Simulation summary

compound, space group, method, remark, electron effective mass m* [m_0]
monoclinic Rb2TlInBr4 (rubidium thallium indium bromide), "P2/m, #10", PBEsol, -, 0.42
LiBa2CuAs2, P-6m2, LDA, doubtful: the gap is so narrow that the bands may be inverted, 0.05